RS-DDH run on MgAs2 (Pna21) finished: theoretical electronic band gap = 1.79 eV
optPBE-vdW run on α-NaN3 finished: relative energy E_rel (reference: R-3m structure) = -1.04 meV/atom
DFT-PBEsol run on CdPbGeO4 (Pmc21), +0.8% biaxial strain in the (100) plane finished: lowest Γ-point phonon frequency excluding acoustic modes (imaginary reported as negative) = 54.80 1/cm
DFT-PBEsol run on Ag3TeF (R3) finished: hole conductivity effective mass (directional harmonic mean) = 0.455 m₀, GH = 12.03 GPa, Young's modulus (Voigt–Reuss–Hill average) = 33.05 GPa, elastic tensor component C11 = 86.73 GPa, elastic tensor component C12 = 62.16 GPa
DFT-PBEsol run on ordered ZnSe0.2Te0.8 (Imm2) finished: CBM effective mass = 0.08 m₀
optB88-vdW run on ordered Cd0.75Hg0.25Se (R3m) finished: heat of formation = -0.47 eV/atom
hybrid DFT (HSE06) run on HgCd2Se3 (Cc) finished: highest zone-center phonon frequency of the computed cell = 186.3 1/cm
DFT (r2SCAN) run on ordered Sr0.25Ca0.75Te0.5S0.5 (Cmmm), +1.5% biaxial strain in the (001) plane finished: volume = 29.8 A^3/atom
DFT-PBEsol run on Sr2ScPO6 (Fm-3m) finished: heat of formation = -2.99 eV/atom
hybrid DFT (HSE06) run on Ta7Pt (I4/mmm) finished: heat of formation = -0.24 eV/atom
HSE06+D3(BJ) run on ordered SnS0.5Te0.5Se (Cm) finished: theoretical electronic band gap = 1.66 eV
hybrid DFT (HSE06) run on Cu2ZnSnS2Te2 (Fmm2) finished: heat of formation = -0.42 eV/atom
DFT-PBEsol run on Pb5SeTe4 (C2/m), +1% biaxial strain in the (010) plane (remark: without LO-TO splitting) finished: maximum zone-center phonon frequency (no LO-TO splitting) = 114 1/cm
PET-MAD-S 1.6 (machine-learned potential) run on MgBeC4 (Cmmm) finished: heat of formation = 0.49 eV/atom
PBEsol+SOC run on Mg2Sc6FeCo3 (I4mm) finished: electronic density of states near the Fermi level (within about 0.4 eV) = 0.733 states/eV per atom, maximum spin magnetic moment on a single atom = 0.009 Bohr magnetons
EV93 run on Na2PbGeCl6 (R3) finished: CBM effective mass = 1.05 m₀